Simulation summary

Formula & Case & Method & Remark & Result \\
\hline
bare wurtzite ZnO(10-10) & reaction Hf(NEtMe)4 → Hf(NEtMe)3* + NEtMe* (dissociative adsorption), 1.34 nm² cell & r2SCAN+rVV10 & crowded by its periodic images; other bonds change too; the saddle covers only a later part of the step & ZPE shift of the forward reaction barrier, from the adsorbed state -0.05 eV; ZPE(TS) − ZPE(separated reactants) -0.03 eV \\
Si(111), with one H on each top Si atom & etch step (*Si)3SiH + I(g) → (*Si)3Si• + HI(g) (I• taking H), 1.15 nm² cell & r2SCAN+rVV10 & the saddle may be that of another motion & zero-point energy term ΔZPE in the reaction barrier from the adsorbed state -0.01 eV \\
a-SiO2 carrying 1.4 free OH nm⁻² & ligand transfer O* + Hacac → O-H* + acac*, which hands acac to a top Si atom (originally bonded to 4 O), 1.45 nm² supercell & r2SCAN+rVV10 & one patch of a glass that a learned potential made; the site is in a strained three-membered ring; the surface is metastable, as it has a lower form & difference in zero-point energy between the transition state and the adsorbed state (TS minus adsorbed) -0.07 eV; ΔZPE of the transition state relative to the separated reactants -0.03 eV; ZPE correction to the adsorption energy before reaction 0.04 eV; ZPE(product) − ZPE(separated reactants) 0.02 eV \\
otherwise clean Si0.5Ge0.5(001)-2×1, strained to the lattice of Si (−2.0%) & reaction Si2H5* → SiH(SiH3)* + H* (decomposition of an adsorbed fragment; the group's H moves to a surface Si atom that is three or more bonds from its site, and its Si atom bonds to a surface Si atom that is bonded to its site) at the two atoms of one dimer (Si-Si2H5 and Si-H), 2.36 nm² cell & r2SCAN+rVV10 & a structure isn't fully relaxed; one random arrangement of the alloy & ZPE correction to the barrier -0.05 eV \\